| Formula | Theory | Result |
|---|---|---|
| Σ13(320) Mo grain boundary with S substituted at both the loose and tight sites | PET-MAD (a learned potential) | segregation energy per point defect -1.76 eV; grain boundary excess energy 0.11 J m-2; excess volume per unit grain boundary area 0.927 Å |
| Ge hopping along O-Si⁴⁺-O at a Si(110)/SiO2 interface, model A (around 1: Si-O-Si 125° and 138°) | r2SCAN (VASP, on a learned potential's structure) | ΔE<sub>f</sub> referenced to the same atom in the Si crystal 3.94 eV; energy difference for the hop (final minus initial) 0.520 eV |